Simulation summary

* aqueous cleavage of the Si-N bond of Si(SiH3)3-NHSiH3 (a cluster model of silicon-rich nitride) by acid hydrolysis with H3O⁺, 3 extra explicit H2O, [etchant] = 1 M, associative pathway: r²SCAN-D4/SMD//B3LYP-D4 (remark: this method missed its lab check; in ωB97M-V/SMD it lies below a neighboring minimum, so is no barrier from that side) free-energy change from the separated reactants to the second transition state (Si–N bond scission accompanied by hydrogen transfer) at 25 °C 29.5 kJ/mol
* aqueous-phase Si–O bond-breaking reaction between HF and Si(OH)3-OH, 6 extra explicit H2O, [etchant] = 1 M, associative pathway: LC-ωPBE-D3(BJ)/SMD//B3LYP-D4 (remark: this method missed its lab check; in ωB97M-V/SMD it lies below a neighboring minimum, so is no barrier from that side) G_rel of the 2nd TS (H transfer, 25 °C, reference: reactants at infinite separation) 32.5 kJ/mol
* the aqueous cleavage of the Ge-O bond of Ge(GeH3)(OH)2-OGeH3 (a cluster model of germanium's native oxide) by HF, 3 further explicit waters, etchant at 1 mol/L, associative path: r²SCAN-D4/SMD//B3LYP-D4 (remark: this method missed its lab check; in ωB97M-V/SMD it lies below a neighboring minimum, so is no barrier from that side) Gibbs free energy of TS2 (2 H transfers) relative to the separated reactants at 25 °C 33.6 kJ/mol, Gibbs free energy of TS3 (H transfer) relative to the separated reactants at 25 °C 33.9 kJ/mol
* the aqueous cleavage of the Si-Cl bond of Si(SiH3)3-Cl (a cluster model of silicon after a halogen's etch) by F⁻, 4 further explicit waters, etchant at 1 mol/L, associative path: LC-ωPBE-D3(BJ)/SMD//B3LYP-D4 (remark: this method missed its lab check; no saddle was found, so a constrained structure stands in for it) Gibbs energy at 25 °C of the second transition state, where the silicon–chlorine bond breaks, referenced to infinitely separated reactants -14.6 kJ/mol